Computed values

Mg2Y6N (Fm-3m), -1.6% biaxial strain in the (001) plane
functional: hybrid DFT (HSE06)
average volume per atom: 26 A^3/atom

AlSb (Pa-3)
functional: DFT-PBEsol
empirical-model Hv: 4.554 GPa
longitudinal wave velocity of the polycrystalline aggregate: 4.498 km/s
shear sound speed (polycrystalline): 2.546 km/s
Debye temperature derived from elastic moduli: 282.6 K
lab value: AlSb (F-43m): Knoop hardness = 4 GPa, longitudinal speed of sound = 4.91 km/s, transverse speed of sound = 2.84 km/s, Debye temperature = 292 K (referred to 0 K)